At the r2SCAN+SOC level, BiSn5Y8 [#82] shows a near-Fermi-level density of states (DOS, window half-width ≈ 0.4 eV) of 0.656 states/eV per atom.
According to MS-PBEl, Sb substituting for Te (next to 4 Ag and 2 Bi) in Ag3BiTe4 [C2/m] (1 in 12) (remark: doubtful: it includes the strain energy of another functional's geometry) has a substitution energy E_sub of 0.4 eV.
According to HISS, the (110) surface of Ta3Ag2 [I4/mmm] (7.1 Å film) has a workfunction of 4.6 eV.
According to DFT (r2SCAN), a neutral Sr monovacancy (V_Sr) in SrCsF3 [#127] (30 atoms per supercell) has a net spin magnetic moment per cell of 0.000 μB and a largest local magnetic moment (spin contribution) of 0.489 μB.
According to vdW-DF2, Ti8Nb [I4/mmm] has a near-Fermi-level density of states (DOS, window half-width ≈ 0.2 eV) of 1.708 states/eV per atom.
According to EAM (force field), the (100) surface of Au3Cu [I4/mmm] (7.9 Å film) has a surface energy per unit area of 1.2 J m-2.
According to DFT (PBEsol), Mn4LaSe8 [#166] has a near-Fermi-level density of states (DOS, window half-width ≈ 0.4 eV) of 0.650 states/eV per atom, a spin polarization ratio near the Fermi energy of -42.84 % and a largest local magnetic moment (spin contribution) of 2.457 μB.
At the hybrid DFT (HSE06) level, the neutral C interstitial (C_i) in SiO2 [#1] (24 atoms per supercell) (remark: doubtful) shows a calculated largest gap near EF of 3.438 eV. In experiments on undoped SiO2 (phase not stated), the band gap is 9.0 eV (300 K).
According to DFT (LDA), MoNbV2Te8 [#25] has a calculated band gap of 0.0 eV.
At the HSE12 level, the (001) surface of NbNi4 [Imma] (18.3 Å film) (remark: doubtful: it includes the strain energy of another functional's geometry) shows a surface energy per unit area of 2.3 J m-2.
At the DFT (PBEsol) level, Ag2Pt2AlGa [Pm] shows a calculated band gap of 0.0 eV.
According to hybrid DFT (HSE06), the (110) facet of NiPd2Co2 [#107] (film thickness 7.4 Å) has a near-Fermi-level density of states (DOS, window half-width ≈ 0.2 eV) of 0.181 states/eV per atom, a spin polarization ratio near the Fermi energy of -6.72 % and a largest local magnetic moment (spin contribution) of 2.323 μB.
At the M06-SX level, Zr substituting for Sn in ilmenite CdSnO3 [R-3] (25% Zr) shows a calculated largest gap near EF of 3.596 eV and a calculated energy separation between the highest filled and lowest empty states of 3.596 eV. In the lab, undoped CdSnO3 (ilmenite, R-3) shows a band gap of 3.07 eV.
At the DFT (LDA) level, In5Ti2Zr [#139] shows a near-Fermi-level density of states (DOS, window half-width ≈ 0.4 eV) of 0.605 states/eV per atom.
At the hybrid DFT (HSE06) level, substitutional Nb on the Si site (Nb_Si) in Ta2Si [#140] (1 out of 8) shows a near-Fermi-level density of states (DOS, window half-width ≈ 0.4 eV) of 0.546 states/eV per atom.
According to BEEF-vdW, Hg3CdTe4 [Pc] has a volume of 38 Å³ per atom.
At the DFT (LDA) level, RhTi5 [#123] shows a near-Fermi-level density of states (DOS, window half-width ≈ 0.4 eV) of 1.336 states/eV per atom.
At the DFT (PBEsol) level, substitutional I on the S site (I_S) (next to 2 Cu and 2 Pt) in CuPt2S4 [#2] (1 out of 24) (remark: doubtful: it relaxed to a cell whose proportions differ from the given one's by over 8%) shows a substitution energy E_sub of 0.8 eV.
At the DFT (PBEsol) level, Al5PtIr4 [#123] shows an elastic stiffness c33 of 270.5 GPa, an elastic stiffness c44 of 118.5 GPa, a VRH Poisson's ratio of 0.313, a longitudinal acoustic velocity (polycrystalline average) of 5.240 km/s, a polycrystalline transverse sound velocity of 2.736 km/s and an elastic Debye temperature θD of 381.8 K.
At the DFT (PBEsol) level, a neutral Sn monovacancy (V_Sn) (10-fold site) in Sn4BaSb2 [#166] (28 atoms per supercell) (remark: doubtful) shows a near-Fermi-level density of states (DOS, window half-width ≈ 0.4 eV) of 0.457 states/eV per atom.
According to DFT (r2SCAN), substitutional Zn on the Pd site (Zn_Pd) in PdHf [#63] (1 out of 12) has a near-Fermi-level density of states (DOS, window half-width ≈ 0.4 eV) of 0.675 states/eV per atom.
According to DFT (PBEsol), K2TlBr3 [Immm] (remark: without LO-TO splitting) has a highest optical phonon frequency at Γ of 121 cm⁻¹.
At the r2SCAN+SOC level, substitutional Ge on the Al site (Ge_Al) in Al2Sr3Si2 [#12] (1 out of 10) shows a near-Fermi-level density of states (DOS, window half-width ≈ 0.4 eV) of 0.304 states/eV per atom.
At the WC level, the (001) facet of BeP2 [#15] (film thickness 7.5 Å) shows an E_vac − E_CBM of 3.9 eV.